Computed values

magnesium molybdate (space group I4_1/a, tetragonal); PET-MAD-S 1.6 (machine-learned potential); lowest optical phonon at the zone centre (negative if imaginary) 90.33 cm⁻¹
Nb6IrCo (space group I4/mmm, tetragonal), at the lattice parameters of V6IrCo; r²SCAN; theoretical band gap 0.00 eV
MgAg2SnS4 (space group I-42m, tetragonal); HSE06; theoretical smallest direct gap 1.671 eV; hole mass (harmonic mean over directions) 0.525 m_e
chalcopyrite silver aluminum selenide (space group I-42d, tetragonal); HSE06; theoretical smallest direct gap 2.353 eV; median energy of the optical transitions 6.619 eV; vs experimental value: band gap = 2.55 eV (chalcopyrite)
Tl4HClBr2 (space group P2/m, monoclinic); r2SCAN-L; theoretical band gap 1.72 eV
Co3PtCu3 (space group Imm2); EAM (force field); bulk modulus 165 GPa
Zr4S5Se2Te (space group P3m1), at 6 GPa; rev-vdW-DF2 (remark: doubtful: the average over energy may be far from the value at the Fermi level itself, and can even change the other way); density of states within about 0.4 eV of the Fermi level 0.458 states/eV per atom
MnFeCoNi (space group R3m, rhombohedral); GGA-PBEsol; volume 10.4 Å³ per atom
2H-MoTe2 (space group P63/mmc), +1.5% biaxial strain in the (11-20) plane; SCAN (remark: doubtful); hole mass (harmonic mean over directions) 0.725 m_e
Ta2VRu3 (space group P63/mmc); MACE-MPA-0 (machine-learned potential); volume 15.2 Å³ per atom
La2CrCu3P4 (space group P-4m2, tetragonal); r²SCAN; volume 17.3 Å³ per atom
Ga7AlAs2Sb6 (space group Pm, monoclinic), +0.8% (001) biaxial strain; PET-OMAD-S+D3(BJ) (machine-learned potential); energy relative to the unstrained cell 0.803 meV/atom; mean in-plane stress, positive in tension 0.608 GPa
lanthanum lutetium oxide (space group P3m1, trigonal), -0.75% axial strain in the [11-20] direction; GGA-PBEsol; lattice constant a 3.761 Å; lattice constant c 5.876 Å; density 8.412 g/cm³; mean distance to the nearest neighbour 2.268 Å; shortest distance from O to its first shell of neighbours 2.144 Å; longest distance from O to its first shell of neighbours 3.099 Å
Na2LiMnH6 (space group P-3m1, trigonal); PET-OMat-S (machine-learned potential); elastic constant C44 3.44 GPa; Poisson's ratio (Hill average) 0.294; longitudinal speed of sound in a polycrystal 4.605 km/s; transverse speed of sound in a polycrystal 2.489 km/s; elastic Debye temperature 367.0 K
NaAg2AlCl6 (space group R3, rhombohedral), (10-10) biaxial strain, ε_∥ = +2.4%, ε_⊥ = 0; r²SCAN; theoretical band gap 3.25 eV
TiTa2Si2 (space group P4/mbm, tetragonal); r²SCAN; volume 15.4 Å³ per atom
TaMo15 (space group Pm-3m), +0.5% biaxial strain in the (001) plane; HSE12; density of states within about 0.4 eV of the Fermi level 0.400 states/eV per atom; energy relative to the unstrained cell 1.325 meV/atom; mean in-plane stress, positive in tension 2.879 GPa
NaIF6 (space group R-3m, rhombohedral); HSE06; theoretical smallest direct gap 5.024 eV; hole mass (harmonic mean over directions) 3.517 m_e; median energy of the optical transitions 9.204 eV
CdSnTe2 (space group P4/mmm, tetragonal), at the lattice parameters of PbSnTe2; r²SCAN; density of states within about 0.2 eV of the Fermi level 0.222 states/eV per atom; mean Fermi velocity 5.763 10⁵ m/s
ScPb2TaO6 (space group P4/mmm, tetragonal), P = 4 GPa; GGA-PBEsol (remark: doubtful); hole mass (harmonic mean over directions) 0.460 m_e
PtNi7B4 (space group Cmm2, orthorhombic); HSE06; formation energy -0.20 eV per atom
Cu2ScIn5P4S4 (space group I-42m, tetragonal); MACE-MPA-0 (machine-learned potential); elastic constant C44 27.38 GPa; Poisson's ratio (Hill average) 0.347; longitudinal speed of sound in a polycrystal 4.516 km/s; transverse speed of sound in a polycrystal 2.184 km/s; elastic Debye temperature 252.7 K
SrAg2S2 (space group I4_1/amd, tetragonal), +1.5% axial strain in the [100] direction; MN12-SX; theoretical band gap 3.17 eV
akimotoite (magnesium metasilicate) (space group R-3, rhombohedral), -1.5% axial strain in the [1-100] direction; r²SCAN (remark: doubtful); hole mass (harmonic mean over directions) 2.298 m_e